Computed values

Within r2SCAN+rVV10 with HSE06 band edges, the Rh(111)–LiTaO3(10−10) (lithium niobate type) interface is found to have an n-type Schottky barrier height of 1.87 eV.